Calculated properties

Within SCAN, Ca4RbKCs2Sb4 (I4mm) (remark: doubtful: it includes the strain energy of another functional's geometry) is found to have a CsRbCa2Sb2–CsKCa2Sb2 mixing energy (P4mm endmembers as reference) of 0.128 meV per atom.